DFT results

Ni$_7$Pd in Fm$\bar{3}$m by r²SCAN -> volume per atom 11 Å³/atom
(121) Cu2HgSnTe4 surface in I-4, tetragonal by r2SCAN+rVV10 -> surface energy γ 0.5 J/m^2
ZnSc$_8$Hf$_4$Zr$_2$N$_{15}$ in I4/m by r²SCAN -> minimum plasma frequency over polarization directions 3.19 eV, E$_p$,mid/E$_p$,max of the three principal plasma energies 1, integrated solar absorptance A$_{sol}$ of an optically flat surface 45 %, visible light transmittance of a film 10 nm thick 90 %, plasmonic quality factor −ε$_1$/ε$_2$ at 633 nm 0.83, 633 nm reflectivity 40 %
CsAlS2 in C2/c by DD-r2SCANH with spin-orbit coupling -> computed VBM–CBM gap 5.4 eV
LaRhSn in P-62m by r²SCAN -> ΔH$_f$ -0.9 eV atom⁻¹
In$_6$MoO$_{12}$ in R$\bar{3}$ by r²SCAN -> volume per atom 12 Å³/atom
LiMnAlF$_6$ in P321, temperature: 300 by Boltzmann equation in PET-OMat, on a structure that the potential relaxed and DFT didn't (remark: without scattering by spins) -> MLIP-BTE ⟨κ$_{lat}$⟩ at 300 K 2.58 W m⁻¹ K⁻¹, maximum directional lattice thermal conductivity κ$_{lat}$ at T = 300 K (BTE with MLIP force constants) 2.79 W m⁻¹ K⁻¹, lattice thermal conductivity along the least conductive direction at 300 K (BTE, machine-learned potential) 2.48 W m⁻¹ K⁻¹, lattice thermal conductivity anisotropy ratio κ$_{max}$/κ$_{min}$ at 300 K (BTE, machine-learned potential) 1.12, isotopically pure mean κ$_L$ at 300 K (MLIP, BTE) 2.60 W m⁻¹ K⁻¹, κ$_L$ along a at 300 K (MLIP, BTE) 2.48 W m⁻¹ K⁻¹
Ni4VO5 in I4/m by r2SCAN+U -> maximum local magnetic moment 2.22 Bohr magnetons, μ$_{0M}$ 0.00 T, energy of the lowest non-ferromagnetic order relative to the ferromagnetic state -62 meV per magnetic atom